Simulation summary

According to DFT-PBE, Nb₄BPO₂ [P3̄m1] has a density of states within about 0.2 eV of the Fermi energy of 0.503 states/eV per atom. According to PW91, SnPb₄C₃Ge₂ [P3m1] has a density of states within about 0.2 eV of the Fermi energy of 0.410 states/eV per atom.